The complex formed by a zirconium dopant on an aluminum site and a nitrogen self-interstitial in wurtzite AlN [P63mc] (charge -1, spin 1/2, about C1 symmetry, nucleus: Al with 4 N at 1.78 to 1.92 Å, 1.78 Å from the atom with the most spin) was studied in HSE06 (remark: this charge is never the stable one; the isotropic part lacks core polarization), where its a_iso(²⁷Al) equals -11.1 MHz and its ²⁷Al anisotropic hyperfine constant b (A∥ = a + 2b) equals 1.20 MHz.

Within PBEsol on HSE06 geometries, the complex formed by a lanthanum dopant on an aluminum site and a silicon dopant on an aluminum site in α-Al2O3 (charge 0, spin 1/2, about C1 symmetry, nucleus: Al with 6 O at 1.71 to 2.05 Å, 3.91 Å from the atom with the most spin) (remark: this charge is never the stable one; the isotropic part lacks core polarization) is found to have an a_iso(²⁷Al) of 56.7 MHz and a ²⁷Al anisotropic hyperfine constant b (A∥ = a + 2b) of 2.53 MHz.

The complex formed by an aluminum dopant on a hafnium site and an aluminum dopant on a hafnium site in HfZrO4 [Pc] (polar orthorhombic phase, Hf and Zr in alternate (001) planes, charge -1, spin 1/2, about C1 symmetry, nucleus: Al with 6 O at 1.86 to 2.03 Å, part of the defect, 1.86 Å from the atom with the most spin) was studied in r2SCAN on HSE06 geometries (remark: this charge is never the stable one; the isotropic part lacks core polarization), where its a_iso(²⁷Al) equals -28.2 MHz and its ²⁷Al anisotropic hyperfine constant b (A∥ = a + 2b) equals 1.15 MHz.

The complex formed by an aluminum dopant on a hafnium site and a niobium dopant on a hafnium site in monoclinic HfO2 (charge +1, spin 1/2, about C1 symmetry, nucleus: Al with 6 O at 1.84 to 2.09 Å, part of the defect, 2.07 Å from the atom with the most spin) was studied in PBEsol on HSE06 geometries (remark: a lower, rearranged state exists; the isotropic part lacks core polarization), where its a_iso(²⁷Al) equals -16.5 MHz and its ²⁷Al anisotropic hyperfine constant b (A∥ = a + 2b) equals 0.49 MHz.